Q: What does optB88-vdW//rev-vdW-DF2 give for Al(CH3)2I* on Al/Cu-terminated η2-CuAl(001), Miller indices in the b < c < a setting (remark: the same calculation in rev-vdW-DF2 missed its lab check on binding energies)?
A: The adsorption free energy in the harmonic approximation at 200 °C and 10 Pa is -0.37 eV, the adsorption free energy in the harmonic approximation at 300 °C and 10 Pa is -0.09 eV and the adsorption free energy in the harmonic approximation at 400 °C and 10 Pa is 0.19 eV.

Task: estimate the optB88-vdW//rev-vdW-DF2 result for cyclo[C(CH2)CHCHCHCH]* on D0₂₃-ZrAl3(110), Al termination (remark: the same calculation in rev-vdW-DF2 missed its lab check on binding energies).
Answer: adsorption free energy in the harmonic approximation at 200 °C and 10 Pa -0.68 eV, adsorption free energy in the harmonic approximation at 300 °C and 10 Pa -0.42 eV and adsorption free energy in the harmonic approximation at 400 °C and 10 Pa -0.16 eV

Q: What does optB88-vdW//rev-vdW-DF2 give for adsorbed BHI2 on Mo(111) (remark: the same calculation in rev-vdW-DF2 missed its lab check on binding energies; some starts fell apart, so it may be short-lived)?
A: The adsorption free energy in the harmonic approximation at 200 °C and 10 Pa is 0.03 eV, the adsorption free energy in the harmonic approximation at 300 °C and 10 Pa is 0.28 eV and the adsorption free energy in the harmonic approximation at 400 °C and 10 Pa is 0.52 eV.

Q: What does RPBE//rev-vdW-DF2 give for Al(CH3CH(CH2)CH3)I2 adsorbed on Al/Cu-terminated θ-CuAl2(101) (remark: the same calculation in rev-vdW-DF2 missed its lab check on binding energies; some starts fell apart, so it may be short-lived)?
A: The adsorption free energy in the harmonic approximation at 200 °C and 10 Pa is 0.75 eV, the adsorption free energy in the harmonic approximation at 300 °C and 10 Pa is 1.03 eV and the adsorption free energy in the harmonic approximation at 400 °C and 10 Pa is 1.31 eV.

Task: estimate the RPBE//rev-vdW-DF2 result for NH3 on Al/Ru-terminated RuAl(110) (remark: the same calculation in rev-vdW-DF2 missed its lab check on binding energies).
Answer: adsorption free energy in the harmonic approximation at 200 °C and 10 Pa 0.50 eV, adsorption free energy in the harmonic approximation at 300 °C and 10 Pa 0.71 eV and adsorption free energy in the harmonic approximation at 400 °C and 10 Pa 0.92 eV

Task: estimate the optB88-vdW//rev-vdW-DF2 result for CH3NH2* on Al-terminated Ni2Al3(10-11) (remark: the same calculation in rev-vdW-DF2 missed its lab check on binding energies).
Answer: adsorption free energy in the harmonic approximation at 200 °C and 10 Pa -0.08 eV, adsorption free energy in the harmonic approximation at 300 °C and 10 Pa 0.17 eV and adsorption free energy in the harmonic approximation at 400 °C and 10 Pa 0.41 eV

Task: estimate the rev-vdW-DF2 result for SiH3N(C(CH3)(NCH3))(CH3) adsorbed on Co/Si-terminated CoSi2(110) (remark: this method missed its lab check on binding energies; some starts fell apart, so it may be short-lived).
Answer: adsorption free energy in the harmonic approximation at 200 °C and 10 Pa 0.55 eV, adsorption free energy in the harmonic approximation at 300 °C and 10 Pa 0.87 eV and adsorption free energy in the harmonic approximation at 400 °C and 10 Pa 1.18 eV

Task: estimate the RPBE//rev-vdW-DF2 result for SiH3Cl/ScSi(010) (Sc/Si-terminated, axis convention c < a < b) (remark: the same calculation in rev-vdW-DF2 missed its lab check on binding energies; some starts fell apart, so it may be short-lived).
Answer: adsorption free energy in the harmonic approximation at 200 °C and 10 Pa 0.49 eV, adsorption free energy in the harmonic approximation at 300 °C and 10 Pa 0.74 eV and adsorption free energy in the harmonic approximation at 400 °C and 10 Pa 0.98 eV